First-principles data

Calculations on SnHfBa4O8 [Cmmm, #65] with hybrid DFT (HSE06) (remark: doubtful: it includes the strain energy of another functional's geometry) yield a ΔH_mix relative to Ba2SnO4 (I4/mmm) and Ba2HfO4 (I4/mmm) of -4.719 meV atom⁻¹.